First-principles data

Compound, Space group, Method, Result
KLa(CO3)2, C2/c, r2SCAN, effective mass of holes at 21° to the ab-plane normal 3.1 mₑ; m_h* along b 6.4 mₑ; effective hole mass 9° away from the [10−1] direction 11 mₑ
Zn2AsCl, I-42d, r2SCAN, energy separation between the two highest valence bands 0.00 eV
Li3Mg2PdO6, C2/m, HSE06, calculated band gap in one spin channel 3.79 eV
Y3RuRh2, P4/mmm, r2SCAN, shortest Y–Ru bond length 2.93 Å; shortest Y–Rh bond length 2.94 Å
CaYCu10, Pmmm, r2SCAN, mean atoms-in-molecules (AIM) basin volume for Ca 13.2 Å3; mean atoms-in-molecules (AIM) basin volume for Y 15.2 Å3; mean atoms-in-molecules (AIM) basin volume for Cu 14.7 Å3
VO(PO4), P4_2/mbc, HSE06, calculated bandgap 3.4 eV
Cs2PdBr2F2, Pmm2, HSE06, calculated smallest direct gap 3.08 eV; calculated band-gap energy (incl. SOC) 2.91 eV
Rb2Ag2VTe4, C222, r2SCAN+rVV10, plasma energy ħω_p 0.92 eV; Fermi velocity v_F (rms) 2.03 ×10⁵ m/s; resistivity–mean free path product (ρλ) 122 ×10⁻¹⁶ Ω m²; lowest free-carrier plasma energy 0.51 eV; maximum Drude plasma frequency 1.15 eV; ρλ product along the best axis 78.7 ×10⁻¹⁶ Ω m²
BaMg6Bi4, I4/mmm, r2SCAN+rVV10, ε_2^inter(0.5 eV) 8.6; ε_2^inter(0.75 eV) 4.6; ε_2^inter(1 eV) 9.0; ε_2^inter(1.25 eV) 13; ε_2^inter(1.5 eV) 13; ε_2^inter(2 eV) 18
Zn3GaAlSe6, R3, r2SCAN, mean atoms-in-molecules (AIM) charge on Zn 0.82 e; mean atoms-in-molecules (AIM) charge on Ga 1.11 e; mean atoms-in-molecules (AIM) charge on Al 2.22 e; mean atoms-in-molecules (AIM) charge on Se -0.96 e
WNiPt14, P4/mmm, r2SCAN, size of the spin moment per nickel atom with spin-orbit interaction included 1.10 μ_B
CsCr3S3, P6_3/m, r2SCAN, volume 24 Å³ per atom
Mg4HfIn5, P4/mmm, r2SCAN, unscreened Drude ħω_p 6.09 eV; smallest principal Drude plasma energy ħω_p 4.78 eV; lowest plasmon frequency 12.20 eV; plasmonic quality factor −ε_1/ε_2 at 633 nm 0.76; solar absorptance α_s (opaque) 24 %; light transmittance τ_v of a 10 nm layer 16 %
TlTi2Cl8, P-1, r2SCAN+U+rVV10, volume 28 Å³ per atom
Y5Ni2Si, I4/mcm, r2SCAN, Y 4d PDOS at E_F (states/eV/Y atom) 0.95; Ni 3d PDOS at E_F (states/eV/Ni atom) 0.34; Si 3p PDOS at E_F (states/eV/Si atom) 0.24
BaP, C2/m, r2SCAN+rVV10, mean atoms-in-molecules (AIM) basin volume for Ba 28.2 Å3; mean atoms-in-molecules (AIM) basin volume for P 32.8 Å3